Computed values

| compound | system | theory | remark | initial-state O 1s binding-energy shift (relative to its element's mean in the defect-free film) [eV] | initial-state O 1s binding-energy shift (relative to the same atom without the defect) [eV] |
|---|---|---|---|---|---|
| amorphous InGaZnO4 of low density (5.53 g/cm³) | O atom (bonded to 3 In and 1 Zn; 3.91 Å from the defect) at an O vacancy holding one H (charge +1; as H on metal; the missing O was bonded to 4 In; nearest metals In at 2.2 Å, In at 2.3 Å, In at 2.5 Å, In at 2.5 Å and Ga at 3.5 Å) | DFT (r2SCAN) | not checked against measurements; a learned potential made the glass; without the cell's charged background, about 0.2 eV higher per unit of positive charge; with the core hole its sign may differ | 0.17 | 0.01 |